Calculated properties

formula  system  functional  remark  reaction enthalpy at 298 K [eV]
the reaction Ti(N(CH3)2)2Cl2(g) + 4 Si2H6(g) → TiSi2(s) + 2 CH3NCH2(g) + 2 SiH3Cl(g) + 2 H2(g) + 4 SiH4(g)  -  ωB97M-V with measured sublimation enthalpies and rev-vdW-DF2's formation energy of the solid  this method missed its lab check  0.73
reaction Pt(MeCp)(CH3)3(g) + 10 H2(g) → Pt(s) + 9 CH4(g)  -  CCSD(T) with measured sublimation enthalpies  -  -9.02
reaction Ru(Me-amd)2(CO)2(g) + 4 H2O(g) → Ru(s) + 4 HCN(g) + 6 CO(g) + 11 H2(g)  Me-amd: N,N'-dimethylacetamidinate  CCSD(T) with measured sublimation enthalpies  -  11.28
reaction Sc(MeCp)3(g) + SiH3Cl(g) → ScSi(s) + 3 cyclo[C(CH2)CHCHCHCH](g) + 5/2 H2(g) + HCl(g)  -  ωB97M(2) with measured sublimation enthalpies and rev-vdW-DF2's formation energy of the solid  the same calculation in ωB97M-V missed its lab check  6.18
reaction RuH2(PF3)4(g) + AlH(CH3)2(g) → RuAl(s) + 4 PF3(g) + 1/2 H2(g) + 2 CH4(g)  -  ωB97M(2) with measured sublimation enthalpies and rev-vdW-DF2's formation energy of the solid  the same calculation in ωB97M-V missed its lab check  -0.25
the reaction 1/2 [Cu(Me-amd)]2(g) → Cu(s) + CH3NCCH2(g) + HCN(g) + 3/2 H2(g)  Me-amd: N,N'-dimethylacetamidinate  CCSD(T) with measured sublimation enthalpies  -  2.96